Calculated properties

crystal & symmetry & method & result \\
\hline
triclinic Zr$_3$MoMn$_8$ & P1, no. 1 & r2SCAN meta-GGA & ω$_p$ 1.41 eV; root-mean-square Fermi velocity 1.16 ×10⁵ m/s; product of resistivity and mean free path 30.9 ×10⁻¹⁶ Ω m²; minimum plasma frequency 1.29 eV; Drude plasma energy (maximum over directions) 1.56 eV; ρλ along the most favorable axis 26.1 ×10⁻¹⁶ Ω m² \\
monoclinic SrMg$_2$Zn$_2$ & C2/m, no. 12 & r2SCAN meta-GGA & ω$_p$ 5.10 eV; root-mean-square Fermi velocity 6.43 ×10⁵ m/s; product of resistivity and mean free path 13.3 ×10⁻¹⁶ Ω m²; minimum plasma frequency 4.27 eV; Drude plasma energy (maximum over directions) 5.88 eV; ρλ along the most favorable axis 10.7 ×10⁻¹⁶ Ω m² \\
Fr3Sb & P63/mmc & r2SCAN+rVV10 & ω$_p$ 0.42 eV; root-mean-square Fermi velocity 2.63 ×10⁵ m/s; minimum plasma frequency 0.40 eV; Drude plasma energy (maximum over directions) 0.47 eV; ρλ along the most favorable axis 927 ×10⁻¹⁶ Ω m² \\
tetragonal Ti$_5$CuZn$_2$ & I4/mmm, no. 139 & r2SCAN meta-GGA & ω$_p$ 2.86 eV; root-mean-square Fermi velocity 2.80 ×10⁵ m/s; product of resistivity and mean free path 18.9 ×10⁻¹⁶ Ω m²; minimum plasma frequency 1.07 eV; Drude plasma energy (maximum over directions) 3.42 eV; ρλ along the most favorable axis 13.6 ×10⁻¹⁶ Ω m² \\
rhombohedral Sr$_2$Pd$_6$SnP & R$\bar{3}$m, no. 166 & r2SCAN meta-GGA & ω$_p$ 3.04 eV; root-mean-square Fermi velocity 3.99 ×10⁵ m/s; product of resistivity and mean free path 23.6 ×10⁻¹⁶ Ω m²; minimum plasma frequency 2.46 eV; Drude plasma energy (maximum over directions) 3.29 eV; ρλ along the most favorable axis 20.8 ×10⁻¹⁶ Ω m² \\
tetragonal Sr$_2$PdZn$_3$Ga$_4$ & P$\bar{4}$m2, no. 115 & r2SCAN meta-GGA & ω$_p$ 5.40 eV; root-mean-square Fermi velocity 7.10 ×10⁵ m/s; product of resistivity and mean free path 12.9 ×10⁻¹⁶ Ω m²; minimum plasma frequency 3.95 eV; Drude plasma energy (maximum over directions) 6.00 eV; ρλ along the most favorable axis 10.2 ×10⁻¹⁶ Ω m² \\
hexagonal NiIr & P$\bar{6}$m2, no. 187 & r2SCAN meta-GGA & ω$_p$ 6.51 eV; root-mean-square Fermi velocity 4.24 ×10⁵ m/s; product of resistivity and mean free path 6.37 ×10⁻¹⁶ Ω m²; minimum plasma frequency 4.42 eV; Drude plasma energy (maximum over directions) 7.34 eV; ρλ along the most favorable axis 5.60 ×10⁻¹⁶ Ω m² \\
RhPt2Cu & Cmmm & r2SCAN meta-GGA & ω$_p$ 7.36 eV; root-mean-square Fermi velocity 6.04 ×10⁵ m/s; product of resistivity and mean free path 5.74 ×10⁻¹⁶ Ω m²; minimum plasma frequency 6.81 eV; Drude plasma energy (maximum over directions) 8.13 eV; ρλ along the most favorable axis 4.85 ×10⁻¹⁶ Ω m² \\
monoclinic Rh$_3$Bi$_2$Te$_2$ & P2$_1$/c, no. 14 & r2SCAN meta-GGA & ω$_p$ 2.48 eV; root-mean-square Fermi velocity 2.62 ×10⁵ m/s; product of resistivity and mean free path 23.4 ×10⁻¹⁶ Ω m²; minimum plasma frequency 2.11 eV; Drude plasma energy (maximum over directions) 2.96 eV; ρλ along the most favorable axis 17.8 ×10⁻¹⁶ Ω m² \\
NbCuAl & I4mm & r2SCAN meta-GGA & ω$_p$ 4.66 eV; root-mean-square Fermi velocity 5.37 ×10⁵ m/s; product of resistivity and mean free path 12.7 ×10⁻¹⁶ Ω m²; minimum plasma frequency 2.59 eV; Drude plasma energy (maximum over directions) 5.40 eV; ρλ along the most favorable axis 9.58 ×10⁻¹⁶ Ω m² \\
tetragonal Y$_5$PdAl$_4$ & P4/mmm, no. 123 & r2SCAN meta-GGA & ω$_p$ 3.17 eV; root-mean-square Fermi velocity 5.20 ×10⁵ m/s; product of resistivity and mean free path 26.6 ×10⁻¹⁶ Ω m²; minimum plasma frequency 2.22 eV; Drude plasma energy (maximum over directions) 3.55 eV; ρλ along the most favorable axis 21.5 ×10⁻¹⁶ Ω m² \\
AcAsO & Cmcm & r2SCAN meta-GGA & ω$_p$ 3.52 eV; root-mean-square Fermi velocity 7.76 ×10⁵ m/s; product of resistivity and mean free path 34.6 ×10⁻¹⁶ Ω m²; minimum plasma frequency 0.35 eV; Drude plasma energy (maximum over directions) 5.58 eV; ρλ along the most favorable axis 15.9 ×10⁻¹⁶ Ω m² \\
HoRu2Ge2 & I4/mmm & r2SCAN meta-GGA & ω$_p$ 4.40 eV; root-mean-square Fermi velocity 5.63 ×10⁵ m/s; product of resistivity and mean free path 15.0 ×10⁻¹⁶ Ω m²; minimum plasma frequency 3.83 eV; Drude plasma energy (maximum over directions) 5.37 eV; ρλ along the most favorable axis 10.5 ×10⁻¹⁶ Ω m² \\
tetragonal Mg$_3$Zn$_2$Sn & P4/mmm, no. 123 & r2SCAN meta-GGA & ω$_p$ 8.47 eV; root-mean-square Fermi velocity 12.6 ×10⁵ m/s; product of resistivity and mean free path 9.23 ×10⁻¹⁶ Ω m²; minimum plasma frequency 7.74 eV; Drude plasma energy (maximum over directions) 8.81 eV; ρλ along the most favorable axis 8.79 ×10⁻¹⁶ Ω m² \\
monoclinic Y$_5$BiSe$_5$ & C2/m, no. 12 & r2SCAN+rVV10 & ω$_p$ 3.47 eV; root-mean-square Fermi velocity 6.44 ×10⁵ m/s; product of resistivity and mean free path 27.2 ×10⁻¹⁶ Ω m²; minimum plasma frequency 2.99 eV; Drude plasma energy (maximum over directions) 3.83 eV; ρλ along the most favorable axis 22.8 ×10⁻¹⁶ Ω m² \\
Y4AuSe3 & Cmmm & r2SCAN meta-GGA & ω$_p$ 2.95 eV; root-mean-square Fermi velocity 3.75 ×10⁵ m/s; product of resistivity and mean free path 23.7 ×10⁻¹⁶ Ω m²; minimum plasma frequency 2.59 eV; Drude plasma energy (maximum over directions) 3.13 eV; ρλ along the most favorable axis 21.4 ×10⁻¹⁶ Ω m² \\